First-principles data

amorphous HfO2 with 6.7 OH per nm², reaction C3H7O* + H2O → iPrOH + OH* at a full inhibitor layer of isopropanol (bound by iPrOH + OH* → C3H7O* + H2O; 5.0 per nm²), 1.19 nm² cell, gas at 10 Pa
functional: transition-state theory on optB88-vdW//r2SCAN+rVV10
remark: r2SCAN+rVV10 missed its lab check on layers' densities and losses; an unconfirmed saddle; one patch of a glass that a learned potential made; the top comes before the co-reactant splits; with estimated vibrations
Arrhenius activation energy at 250 °C, relative to the adsorbed state: 0.92 eV
log10 of the rate constant from the adsorbed state in s⁻¹ at 250 °C: 6.5
lg of the reactive collision probability at the surface at 250 °C: -3.0

α-cristobalite SiO2(101) with 4.9 single silanols per nm², reaction Ru(PhEt)(Et-chd) → Ru(PhEt)* + Et-chd (with further changes of bonds; Ru(PhEt)(Et-chd) = (1-ethyl-1,4-cyclohexadiene)(ethylbenzene)ruthenium), 1.63 nm² cell, gas at 10 Pa
functional: transition-state theory on optB88-vdW//r2SCAN+rVV10
remark: r2SCAN+rVV10 missed its lab check on sticking probabilities; a lower path may exist; other bonds change too; the saddle covers only part of the step; the saddle may be that of another motion; with estimated vibrations
Arrhenius activation energy at 250 °C, relative to the adsorbed state: 1.70 eV
log10 of the rate constant from the adsorbed state in s⁻¹ at 250 °C: -3.7
log10 of the backward rate constant (s⁻¹) at 250 °C: 7.8
lg of the reactive collision probability at the surface at 250 °C: -12.4